{"compound": "Rh6CoPt", "space_group": "Cmmm, No. 65", "method": "HSE03", "remark": "doubtful", "atomic volume [Å^3/atom]": 13.7}
{"compound": "ordered Sn0.8Ge0.2S0.8Se1.2", "space_group": "P3m1, No. 156", "system": "+2.4% uniaxial strain along [0001]", "method": "rev-vdW-DF2", "atomic volume [Å^3/atom]": 24.7}
{"compound": "VSn2S6", "space_group": "R-3, No. 148", "method": "HSE06+D3(BJ)", "atomic volume [Å^3/atom]": 20.1}
{"compound": "PdTe5", "space_group": "C2/m, No. 12", "system": "+2% biaxial strain in the (001) plane", "method": "DFT (r2SCAN)", "atomic volume [Å^3/atom]": 30.6}
{"compound": "Cd5ZnS3Se3", "space_group": "P3m1, No. 156", "system": "-1.5% biaxial strain in the (10-10) plane", "method": "MACE-MPA-0 (machine-learned potential)", "atomic volume [Å^3/atom]": 26.8}
{"compound": "BaCaNH", "space_group": "P63mc, No. 186", "method": "LAK", "atomic volume [Å^3/atom]": 19.9}
{"compound": "B2 RhAl", "system": "-0.75% biaxial strain in the (001) plane", "method": "mBEEF", "atomic volume [Å^3/atom]": 12.9}
{"compound": "Hf3Ir5", "space_group": "Pbam, No. 55", "method": "PET-OMAD-S (machine-learned potential)", "atomic volume [Å^3/atom]": 16.1}